Simulation summary

Formula	Symmetry	Method	Result
orthorhombic MoPdPt	Pnma, No. 62	r2SCAN	imaginary part of the interband dielectric function at 0.5 eV 47; imaginary part of the interband dielectric function at 0.75 eV 51; imaginary part of the interband dielectric function at 1 eV 57; imaginary part of the interband dielectric function at 1.25 eV 42; imaginary part of the interband dielectric function at 1.5 eV 34; imaginary part of the interband dielectric function at 2 eV 35
WFe2Ir	I-4m2	r2SCAN	magnetization 0.95 T; spin polarisation at the Fermi level -41 %
orthorhombic Mg4AgGa2	Cmmm, No. 65	r2SCAN	L* value 88; a* value -4; CIELAB b* (+ yellow, − blue) 0.00; C* (CIELAB color) 4
monoclinic Sr2NiIn2	C2/m, No. 12	r2SCAN	C44 21.3 GPa; C55 24.4 GPa; C66 15.7 GPa; C15 -1.3 GPa; C25 7.6 GPa; C35 -2.8 GPa